DFT results

When NbPdTe₂ (P2₁/c) is calculated with r2SCAN+rVV10, the bulk modulus B0 is 42 GPa.

When InZr₇N₈ (Fm3̄m) is calculated with r2SCAN meta-GGA, the bulk modulus B0 is 251 GPa.